DFT results

compound & symmetry & system & theory & remark & result \\
\hline
O$_{4}$RhSb & P2$_{1}$/c, no. 14 & - & DFT (r2SCAN) & - & CBM effective mass 0.99 m_0 \\
Ba4TeI4 & C2/m & (001) surface, 10.3 Å film & DFT (PBEsol) & - & DOS within ~0.2 eV of E$_{F}$ 0.429 states/eV per atom \\
Ga$_{2}$HfNi$_{4}$Sb$_{2}$Zr$_{3}$ & C2, no. 5 & - & DFT (PBEsol) & - & E$_{form}$ -0.74 eV/atom \\
PPdSc & P31m, no. 157 & Au$_{\mathrm{Pd}}$ center, sublattice concentration 1/9 & HISS & doubtful: the average over energy may be far from the value at the Fermi level itself, and can even change the other way & DOS within ~0.4 eV of E$_{F}$ 0.135 states/eV per atom \\
Mo$_{5}$Ti$_{3}$ & C2/m, no. 12 & (010) face, t$_{film}$ = 11.2 Å & DFT (PBEsol) & - & DOS within ~0.2 eV of E$_{F}$ 1.096 states/eV per atom \\
ordered InSe$_{0.5}$S$_{0.5}$ & Imm2, no. 44 & freestanding sheet, layer count 2 & HISS & - & computed VBM–CBM gap 2.40 eV \\
Ti3VC2N2 & C2/m & - & DFT (PBEsol) & - & Θ$_{D}$ (elastic) 965.3 K \\
GaIn$_{3}$SSe$_{3}$ & Pm, no. 6 & - & r2SCAN+D4 & - & computed E$_{g}$^dir 1.046 eV \\
Au$_{2}$Nb$_{3}$V & Amm2, no. 38 & - & DFT (r2SCAN) & - & K$_{0}$ 184 GPa \\
HfN$_{6}$Ti$_{5}$ & P4/mmm, no. 123 & C$_{\mathrm{N}}$ center (site 3 of 4), sublattice concentration 1/24 & SevenNet-l3i5 (machine-learned potential) & - & energy of substitution 1.49 eV \\
perovskite SrHfS3 & Pnma & (100) surface, 7.0 Å film & DFT (PBEsol) & - & conduction band minimum below the vacuum level 4.05 eV \\
Co$_{3}$Fe$_{5}$Pd$_{2}$ & P4/mmm, no. 123 & (101) face, t$_{film}$ = 8.1 Å & DFT (PBEsol) & - & vacuum work function 4.30 eV \\
GaLa$_{2}$Pt & P2$_{1}$/m, no. 11 & (010) face, t$_{film}$ = 6.5 Å & hybrid DFT (HSE06) & doubtful: it includes the strain energy of another functional's geometry & E$_{surf}$ 0.95 J m⁻² \\
BaAgZn2 & R3m & - & DFT (r2SCAN) & - & lattice constant a 4.512 Å; c 17.44 Å \\
BiIn$_{4}$Sb$_{3}$Sn$_{4}$ & P3m1, no. 156 & - & DFT (PBEsol) & - & average volume per atom 28.5 Å^3/atom \\
V3Cr5 & Im-3m & neutral Cr vacancy (next to 2 Cr and 6 V), 32-atom cell & hybrid DFT (HSE06) & - & DOS within ~0.4 eV of E$_{F}$ 0.651 states/eV per atom \\